With LDA, we obtain for PdAuNiSn2 [P3m1] (remark: doubtful: it includes the strain energy of another functional's geometry) a formation energy from the elements of -0.2 eV/atom.

With PBEsol, we obtain for the (0001) surface plane of Rh3Ru4 [P63/m] (8.5 Å thick) a workfunction of 5.3 eV.

Calculations on the (11-20) surface plane of CaFNSr [R3m] (10.8 Å thick) with r2SCAN-L yield an electron affinity (EA) of 1.7 eV.

With AM05, we obtain for the (110) surface plane of CaCuO2 [Cmmm] (13.5 Å thick) a density of electronic states g(E) within roughly 0.2 eV on either side of the Fermi level of 0.601 states/eV per atom.

Calculations on the Cd_In defect (site 2 of 2) in AgIn3Ti12 [P4/mmm] (1/6 substitution) with PBEsol yield a density of electronic states g(E) within roughly 0.4 eV on either side of the Fermi level of 1.323 states/eV per atom.

With r2SCAN0, we obtain for the In_Ga defect (site 2 of 6) in Ga6P5Sb [P3m1] (1/24 substitution) a calculated width of the largest electronic gap close to EF of 1.227 eV and a calculated energy gap between occupied and unoccupied states of 1.227 eV.

Calculations on ordered AlP0.25As0.75 [P-4m2] with PBEsol yield a calculated width of the largest electronic gap close to EF of 1.229 eV and a calculated energy gap between occupied and unoccupied states of 1.229 eV.

With LDA, we obtain for the Na_Ba defect (site 2 of 2) in Ba2HfSe4 [P21/m] (dopant: Na, 25%) a calculated width of the largest electronic gap close to EF of 1.065 eV and a calculated energy gap between occupied and unoccupied states of 0.000 eV.

With PBEsol, we obtain for the (100) surface plane of KNaNbO5Sm [P4/nmm] (5.6 Å thick) a maximum local spin moment of 4.898 μ_B.

With rVV10, we obtain for a neutral W-on-Mo antisite (site 2 of 2) in NbWMo2Se8 [Cm] (24-atom cell, from the pure elements) a formation energy of 0.4 eV.

Calculations on the (010) surface plane of CdSbTl [Pnma] (4.9 Å thick) with HSE06 yield an electron affinity (EA) of 3.3 eV.

Calculations on ordered ZnS0.75Se0.25 [Cm] with PBEsol yield a median of the optical transition energies of 5.881 eV.

Calculations on the Co_Ge defect in wurtzite-derived GeMgN2 (dopant: Co, 25%) with mBJ yield a total magnetization of the cell of 5 μ_B and a maximum local spin moment of 3.065 μ_B.

With r²SCAN, we obtain for the (100) surface plane of Ca4InPd [C2/c] (8.5 Å thick) a calculated bandgap energy of 0.0 eV.

Calculations on the Cd_Si defect (site 5 of 5) in 15R-CSi (1/35 substitution) with r²SCAN yield an a-axis lattice constant of 3.094 Å, a c lattice constant of 37.93 Å, a ⟨dNN⟩ (dopant site, 4-fold coordination) of 2.170 Å and a per-atom volume change ΔV/V0 of 1.447 %.

Calculations on Al2Cu9Ge [P4/mmm] with LDA yield a density of electronic states g(E) within roughly 0.4 eV on either side of the Fermi level of 0.294 states/eV per atom.

With PBEsol+D3, we obtain for the (100) surface of Ga4AlN3P2 [C2] (7.7 Å film) (remark: doubtful: the cells may differ in a second way, such as a distortion that only some of them made, so their differences needn't come from the stated change) an E_vac − E_VBM of 5.4 eV.

Calculations on the (110) surface of Ag2GeS2Se [Cmc21] (6.0 Å film) with HSE06 yield an E_vac − E_VBM of 6.4 eV.

Calculations on the Se_Te defect in Hf6NiTe2 [P31m] (1/6 substitution) with HSE06 yield a substitution energy E_sub of -0.4 eV.

Calculations on the neutral v_In defect in TlSe-type In0.5Ga0.5Se [I4/mcm] (32-atom host supercell, chemical potentials taken from the elemental phases) with r²SCAN (remark: doubtful: a reported test of magnetic order or of stability may not show what is said of it) yield a formation energy of 1.3 eV.

Calculations on the neutral v_Hf defect (site 3 of 3) in Hf5Ru6Ta [Immm] (24-atom host supercell, chemical potentials taken from the elemental phases) with MS0 (remark: doubtful: it includes the strain energy of another functional's geometry) yield a formation energy of 3.6 eV.

With HSE06, we obtain for the Si_O defect (6-fold site) in orthorhombic perovskite KNbO3 (1/18 substitution) a calculated energy gap between occupied and unoccupied states of 1.294 eV and a total magnetization of the cell of 2 μ_B.

With HSE06, we obtain for Ru6Pt [R-3m] a calculated bandgap energy of 0.0 eV.

Calculations on the Ta_Cd defect in stannite CdCu2SiTe4 (dopant: Ta, 12.5%) with r²SCAN yield an a-axis lattice constant of 6.142 Å, a c lattice constant of 11.89 Å, a ⟨dNN⟩ (dopant site, 4-fold coordination) of 2.668 Å and a per-atom volume change ΔV/V0 of 0.126 %.

Calculations on the (010) surface plane of Au3Pd4Sn2 [C2/m] (6.2 Å thick) with HISS (remark: doubtful) yield a density of electronic states g(E) within roughly 0.2 eV on either side of the Fermi level of 0.227 states/eV per atom.

With PBEsol, we obtain for Br2CdI4InRb [C2] a formation energy from the elements of -1.0 eV/atom.

Calculations on Cd substituting for In (site 3 of 4) in In2AlPSb2 [P3m1] (1 in 16) with PBEsol (remark: doubtful) yield a total magnetization of the cell of 0.331 μ_B and a maximum local spin moment of 0.041 μ_B.

With HSEsol, we obtain for the neutral Si_Ge defect (next to 2 Ge and 2 Sn) in Ge5Si2Sn5 [Cm] (36-atom supercell) a density of electronic states g(E) within roughly 0.4 eV on either side of the Fermi level of 0.036 states/eV per atom.

With PBEsol, we obtain for Cu2O3Sr [Cmmm] a density of electronic states g(E) within roughly 0.4 eV on either side of the Fermi level of 0.309 states/eV per atom.

With LDA, we obtain for Re substituting for Ge in Zr3GeO8 [I-42m] (1 in 4) a total magnetization of the cell of 1 μ_B.

Calculations on the (110) surface plane of Al5TaTi4 [P4/mmm] (5.9 Å thick) with PBEsol yield a density of electronic states g(E) within roughly 0.2 eV on either side of the Fermi level of 1.035 states/eV per atom.

Calculations on a (0001) thin film of MoV4 (thickness ≈ 9 Å, indexed as {111} in the underlying cubic cell, Ta substituted for the outermost V) with HSE06 yield a calculated bandgap energy of 0.0 eV.